Computed values

* near-interfacial V_O in an amorphous Al$_2$O$_3$/In$_3$GaZn$_2$O$_8$ bilayer, both layers amorphous, 0.4 Å from interface 1 on the amorphous In$_3$GaZn$_2$O$_8$ side: TASK (remark: one site in one model; one charge is only metastable; the glass itself may hold the carrier; a lower structure may be missing; the same calculation in HSE06 missed its lab check) transition level above valence band of amorphous In3GaZn2O8 (+2/+1) 2.80 eV
* interstitial H near the a-HfO$_2$/a-In$_3$GaZn$_2$O$_8$ interface, on the a-In$_3$GaZn$_2$O$_8$ side, 3.0 Å from interface 1, bonds: 1 O at charge +1, 1 Ga and 1 In at charge -1: HISS (remark: one site in one model; a metastable level in HSE06; the same calculation in HSE06 missed its lab check) transition level above valence band of amorphous In3GaZn2O8 (0/-1) 2.01 eV